Computed values

compound; system; functional; remark; total electron-impact ionization cross section at 15 eV [Å²]; total electron-impact ionization cross section at 20 eV [Å²]; total electron-impact ionization cross section at 30 eV [Å²]; total electron-impact ionization cross section at 50 eV [Å²]; total electron-impact ionization cross section at 70 eV [Å²]; total electron-impact ionization cross section at 100 eV [Å²]
gaseous CH4; name: methane; binary-encounter-Bethe (BEB) theory on Hartree-Fock orbitals with an ωB97M-V threshold; not checked against measurements; 0.157; 1.08; 2.34; 3.36; 3.57; 3.46
gaseous ZrF4(CO); name: carbonyltetrafluorozirconium; binary-encounter-Bethe (BEB) theory on Hartree-Fock orbitals with an ωB97M-V threshold; "not checked against measurements; its ionization threshold is unsure; Hartree-Fock's electronic state may differ from DFT's"; 0.0305; 0.741; 3.59; 6.81; 8.34; 9.14
gaseous CH3CF3; name: 1,1,1-trifluoroethane; binary-encounter-Bethe (BEB) theory on Hartree-Fock orbitals with an ωB97M-V threshold; not checked against measurements; 0.0542; 0.718; 2.79; 5.26; 6.29; 6.75
gaseous CHF2O; name: difluoromethoxy radical; binary-encounter-Bethe (BEB) theory on Hartree-Fock orbitals with an ωB97M-V threshold; not checked against measurements; 0.0385; 0.402; 1.80; 3.58; 4.39; 4.81
gaseous OH; name: hydroxyl radical; binary-encounter-Bethe (BEB) theory on Hartree-Fock orbitals with an ωB97M-V threshold; not checked against measurements; 0.0442; 0.306; 0.889; 1.50; 1.74; 1.82
gaseous C2F5CN; name: pentafluoropropionitrile; binary-encounter-Bethe (BEB) theory on Hartree-Fock orbitals with an ωB97M-V threshold; "not checked against measurements; its ionization threshold is unsure"; 0.143; 0.902; 3.59; 7.12; 8.72; 9.54
gaseous CF3CF2CHF2; name: 1,1,1,2,2,3,3-heptafluoropropane; binary-encounter-Bethe (BEB) theory on Hartree-Fock orbitals with an ωB97M-V threshold; "not checked against measurements; its ionization threshold is unsure"; 0.0913; 0.543; 3.39; 7.39; 9.34; 10.4
gaseous BOCl; name: chlorooxoboron; binary-encounter-Bethe (BEB) theory on Hartree-Fock orbitals with an ωB97M-V threshold; not checked against measurements; 0.293; 1.40; 3.29; 5.01; 5.51; 5.52
gaseous InF3(NCMe); name: (acetonitrile)trifluoroindium; binary-encounter-Bethe (BEB) theory on Hartree-Fock orbitals with an ωB97M-V threshold; "not checked against measurements; its ionization threshold is unsure"; 0.199; 1.85; 5.38; 9.44; 11.1; 11.7
gaseous CF2Cl2; name: dichlorodifluoromethane; binary-encounter-Bethe (BEB) theory on Hartree-Fock orbitals with an ωB97M-V threshold; not checked against measurements; 0.487; 2.05; 4.84; 7.67; 8.60; 8.76
gaseous CF3CF2CH3; name: 1,1,1,2,2-pentafluoropropane; binary-encounter-Bethe (BEB) theory on Hartree-Fock orbitals with an ωB97M-V threshold; "not checked against measurements; its ionization threshold is unsure"; 0.105; 0.843; 3.70; 7.31; 8.91; 9.70
gaseous BH2(CF3); name: (trifluoromethyl)borane; binary-encounter-Bethe (BEB) theory on Hartree-Fock orbitals with an ωB97M-V threshold; not checked against measurements; 0.123; 0.831; 2.86; 5.16; 6.10; 6.49